{"formula": "thermal ALD of ruthenium by successive exposures of Ru(10-15) to Ru(acac)2(CO)2, O2 and H2", "case": "doses: 10 Pa for 2 s then 100 Pa for 10 s then 100 Pa for 10 s, with 5 s purges, acac: acetylacetonate", "xc": "a mean-field microkinetic model on r²SCAN+rVV10//rev-vdW-DF2 (worse than guessing on published processes)", "remark": "this model missed its lab check; every site acts as a step edge in the model; the precursor already loosens a ligand as it lands; the model has no sink for the precursor's carbon, so any that stays limits growth; self-limited growth", "net areal density of Ru atoms added per cycle at 200 °C [atoms/nm²]": 1.2, "net areal density of Ru atoms added per cycle at 300 °C [atoms/nm²]": 2.7, "net areal density of Ru atoms added per cycle at 400 °C [atoms/nm²]": 2.7}
{"formula": "hydrogenated amorphous silicon carbonitride (SiCN:H) with 39% H (modelled as Si36N22C28H54)", "case": "one triplet O2 molecule, at one cell's lowest site, centred 2.89 Å from the nearest atom of the undisturbed glass, closest contact O to H 2.73 Å", "xc": "rev-vdW-DF2 on r²SCAN+rVV10 geometries", "remark": "not checked against measurements; the glass is a bond-switching model; the search can miss sites where the gas takes an electron or reacts", "dissolution energy (referenced to the free gas, negative if favorable) [eV]": -0.29}
{"formula": "*RhI3 → *RhI2 + *I on the Al/Rh-terminated RhAl(110) facet", "xc": "harmonic transition-state theory on RPBE//rev-vdW-DF2", "log10 of the rate constant of the forward reaction in s⁻¹ at 200 °C": 11.6, "log10 of the rate constant of the forward reaction in s⁻¹ at 300 °C": 11.7, "log10 of the rate constant of the forward reaction in s⁻¹ at 400 °C": 11.8, "lg(k_rev/s⁻¹) at 300 °C, site-normalised, unit coverages": 8.7, "base-10 logarithm of the reactive sticking coefficient at 300 °C": 0.0}
{"formula": "wurtzite GaN", "sg": "P63mc", "case": "Pd on Ga's site, net spin 2 μB at charge +1 and 3 μB at charge 0", "xc": "HSE06", "ΔQ in the one-dimensional configuration coordinate diagram (+1/0) [amu^½ Å]": 1.31, "maximum ionic displacement between the +1 and 0 charge states [Å]": 0.16}
{"formula": "free-standing h-BN monolayer with one B vacancy, the 3 atoms bordering it swapped for O, plus one Ru adatom", "xc": "RPBE on r²SCAN+rVV10 geometries", "remark": "the same calculation in r2SCAN+rVV10 missed its lab check", "binding strength at the deepest site, measured from the isolated atom (positive if bound) [eV]": 0.16, "E_TS (through-sheet penetration, free atom = 0) [eV]": 1.97, "most favourable site energy, adatom on the perfect sheet taken as zero [eV]": 0.19, "transition-state energy of through-layer migration, adatom on the pristine layer as reference [eV]": 2.31}
{"formula": "a free-standing (111) film of 3 cation layers cut from monoclinic (P21/c) Hf0.5Zr0.5O2", "case": "Hf and Zr in alternate planes, with 4 H2O taken up on each face per 49 Å² cell", "xc": "r²SCAN+rVV10", "remark": "not checked against measurements", "surface stress f along the 7.29 Å cell axis (f > 0 for tension) [N/m]": 1.23, "τ_⊥ (surface stress normal to the 7.29 Å cell edge, tension positive) [N/m]": -0.62, "magnitude of the shear component of the surface stress along the 7.29 Å axis [N/m]": 0.39}
{"formula": "WF6 on bare beta-Si3N4(0001)", "case": "coverage 0.67 per nm², reacted: split into WF4 (on N and Si) and 2 × F (on Si), 2 W-F bonds opened", "xc": "rev-vdW-DF2//r²SCAN+rVV10", "remark": "not checked against measurements; the surface is metastable, as it has a lower form", "energy of reactive adsorption from the gas phase, negative for exothermic adsorption [eV]": -5.87}
{"formula": "rhombohedral Li3Al2 intermetallic", "sg": "R-3m", "case": "r2SCAN lattice parameters and atomic positions", "xc": "PBEsol", "ballistic conductance per unit area across the (0001) plane [×10¹⁵ S/m²]": 0.406, "ballistic conductance per unit area across the (10-10) plane [×10¹⁵ S/m²]": 0.458, "ballistic conductance per unit area across the (11-20) plane [×10¹⁵ S/m²]": 0.450, "ballistic conductance per unit area across the (10-11) plane [×10¹⁵ S/m²]": 0.444}
{"formula": "bare C54-TiSi2(001) slab", "case": "reaction HfCl4 → HfCl3* + Cl* at a full inhibitor layer of bis(dimethylamino)dimethylsilane (bound by SiMe2(NMe2)2 → SiC4H12N* + C2H6N*; 1.3 per nm²), 10 Pa gas pressure, 1.57 nm² cell", "xc": "transition-state theory on optB88-vdW//r²SCAN+rVV10", "remark": "not checked against measurements; from a constrained structure, not a true saddle; other bonds change too; the rate leaves out the wait in a deeper state, so may be far too fast; the slab has a lower form; the top may be a constrained point on the way into the layer; with estimated vibrations", "log10 of the net turnover frequency in s⁻¹ at 150 °C, neglecting competing reactions": 2.1, "log10 of the net turnover frequency in s⁻¹ at 250 °C, neglecting competing reactions": 1.6, "log10 of the net turnover frequency in s⁻¹ at 350 °C, neglecting competing reactions": 1.3}
{"formula": "reaction Si(CH3)3(OSi(OH)3) + H2O2 → Si(CH3)3(OOH) + Si(OH)4 in aqueous solution", "case": "undissociated species, c = 1 mol/L, pure H2O as implicit solvent only", "xc": "PBE0-D3(BJ)/SMD//B3LYP-D4", "remark": "checked against only a few measurements", "ΔG_rxn at 25 °C [kJ mol⁻¹]": 19.9}
{"formula": "monoclinic (P21/c) ZrO2 with Ti on 6.25% of the cation sites", "case": "clamped to the polar phase's (001) plane at -1% biaxial strain, in its own lowest orientation, one quasi-random Zr30Ti2O64 cell", "xc": "r²SCAN+rVV10", "monoclinic angle [deg]": 98.2, "V/N_cation [Å3]": 34.07, "mean biaxial stress (tension positive) [GPa]": -4.4}
{"formula": "stack with 2 ML of (110) BCC Ta between bottom and top (110) BCC W", "case": "stack given from the bottom up, maximum strain 2.7%, parallel close-packed rows", "xc": "r2SCAN", "remark": "an idealized interface", "interlayer distance between Ta and the upper W [Å]": 2.28, "shortest tantalum–tungsten distance between the tantalum and the tungsten on top of it [Å]": 2.79}